HSEsol predicts that the (100) surface plane of La$_3$Al$_2$Sn$_2$ intermetallic in Immm (11.0 Å thick) (remark: doubtful: it includes the strain energy of another functional's geometry) has a specific surface energy of 1.16 J/m^2.
HSE06 gives PdN$_2$O$_6$ in P2$_1$/c a computed minimum direct energy gap of 3.550 eV.
HISS predicts that the (110) surface plane of Zr$_4$NS in I4$_1$md (8.4 Å thick) (remark: doubtful: it includes the strain energy of another functional's geometry) has a specific surface energy of 2.03 J/m^2.
vdW-DF3-opt2 predicts that the (010) surface of Ge2SeTe in Cm (10.1 Å film) has an electron affinity χ of 4.39 eV.
PBEsol gives ordered Rb$_2$Se$_{0.5}$Te$_{0.5}$ in R$\bar{3}$m a computed E$_g$ of 1.78 eV.
PBEsol gives the point defect $\mathrm{F_{S}}$ in niobium sulfide NbS in P$\bar{3}$m1 (1/18 substitution) a density of states within about 0.4 eV of the Fermi energy of 0.595 states/eV per atom.
r2SCAN+rVV10 predicts that ordered WSe$_{0.5}$Te$_{1.5}$ in Cm has an a-axis lattice constant of 28.72 angstrom, a unit cell dimension b of 3.477 angstrom and a cell parameter along the c axis of 6.018 angstrom.
MACE-MPA-0 (machine-learned potential) gives SnSi$_3$C$_2$Ge$_2$ in P3m1 a lowest zone-centre optic mode frequency (negative when imaginary) of 59.32 1/cm.
WC gives the (10$\bar{1}$0) surface plane of Y$_3$Pt$_2$AgIn$_3$ intermetallic in P$\bar{6}$2m (6.7 Å thick) a computed E$_g$ of 0.00 eV.
r2SCAN predicts that TaNb3Mo4 in P2/m has an a-axis lattice constant of 2.812 angstrom, a unit cell dimension b of 8.961 angstrom, a cell parameter along the c axis of 5.358 angstrom, a calculated density of 10.51 g/cc, an average nearest-neighbor distance of 2.756 angstrom and a ∠(a, c) of the conventional cell of 99.11 degrees.
optB88-vdW gives a neutral Mo-on-W antisite (site 2 of 3) in TaW5Mo6 in Immm (24-atom cell, from the pure elements) (remark: doubtful: it includes the strain energy of another functional's geometry) a defect formation energy of 0.01 eV.
PBEsol gives the (11-20) surface of Be2HgZnTe4 in P3m1 (4.2 Å film) a specific surface energy of 0.21 J/m^2.